First-principles data

| compound | symmetry | method | interband imaginary permittivity ε″ at 3 eV | interband imaginary permittivity ε″ at 5 eV |
|---|---|---|---|---|
| orthorhombic Sr3In4 | Immm | DFT (r2SCAN) | 8.4 | 4.1 |
| cubic V2MoMn | Fm-3m | DFT (r2SCAN) | 29 | 13 |